- zinc blende aluminium phosphide in F-43m, aluminum monovacancy (V_Al), charge -3: PBEsol (partly with r2SCAN force constants) + T-matrix (remark: not checked against measurements; the defect's scattering is probably a little low; a charged defect's resonance can depend on the cell's size; the change in the bonds probably reaches beyond the atoms calculated; a lower structure may have been missed; this charge state may not be the stable one) ν_res, lowest resonant scattering frequency of phonons, sharp or broad, from phase shifts 4.5 THz
- the reaction SiH2Cl2* → SiHCl2* + H* on Ru/Si-terminated CsCl-type RuSi(110) precovered with 14.4 Si per nm², 0.97 nm² cell: optB88-vdW//rev-vdW-DF2 (remark: the same calculation in rev-vdW-DF2 missed its lab check on clean surfaces' barriers; the surface itself rearranges) reverse activation energy relative to the separately adsorbed products 1.36 eV
- wurtzite GaN in P63mc, S on N's site next to a vacancy of Ga, charge -1, spin 1/2, about C1 symmetry, nucleus: S with 3 Ga at 2.24 to 2.27 Å, part of the defect, 3.08 Å from the atom with the most spin: r2SCAN on HSE06 geometries ³³S quadrupolar coupling constant C_Q 6.27 MHz, atomic spin population (Voronoi partitioning) 0.024 electrons
- amorphous Al2O3 capped with amorphous HfO2, O vacancy (charge -2; spin moment 2 μB; 5.1 Å into the amorphous HfO2 from the interface; nearest its centre are Hf at 1.9 Å, Hf at 2.2 Å and Hf at 2.2 Å) in a stack: PBEsol on HSE06 geometries (remark: atoms' shifts narrowly missed their lab check; one small model of the interface; includes a wider rearrangement of the stack) defect-induced initial-state O 1s binding-energy shift for one atom 2.7 Å from the defect center (higher-valued of 2 site types at that distance) 0.01 eV, defect-induced O 1s core-level binding energy shift (initial-state approximation, single atom at 2.9 Å from the defect centre, lower-valued of 2 groups there) -0.38 eV, defect-induced initial-state O 1s binding-energy shift for one atom 2.9 Å from the defect center (higher-valued of 2 site types at that distance) -0.29 eV, defect-induced initial-state O 1s core-level shift for one atom 3.0 Å from the defect center -0.27 eV, defect-induced initial-state O 1s core-level shift for one atom 3.1 Å from the defect center -0.33 eV, defect-induced initial-state O 1s core-level shift for one atom 3.2 Å from the defect center -0.24 eV